Simulation summary

Formula  Symmetry  Method  Remark  First-shell ⟨d⟩ at the Sb site [Å]
monoclinic Sb4P3Cl3  Cm  DFT-PBE  -  2.689
Sn2Si3GeSb8  Pm  DFT-r2SCAN  -  2.715
monoclinic SbB2N3  Cm  DFT-PBE  doubtful: the result may have an error that comes from the set-up or the analysis  2.144
monoclinic Al2B4N5Sb  Cm  rVV10  -  2.306
monoclinic AlB6N4Sb3  Cm  DFT-PBEsol  -  2.579
LaSb3O8  Cm  DFT-PBEsol  -  2.146
AlB4N3Sb2  Cm  r²SCAN+D3(BJ)  -  2.115
Sb2Ge2Se2S3  P3m1  rev-vdW-DF2  doubtful: the result may have an error that comes from the set-up or the analysis  2.795
AlBSb2  C2/m  rVV10  -  2.341
monoclinic Cs4Sb3Cl3  Cm  DFT-PBEsol  -  2.800
YInGa2Al2Sb6  Cm  DFT-PBEsol  -  2.729
monoclinic Ga2AlBSb4  Pm  DFT-PBE  -  2.562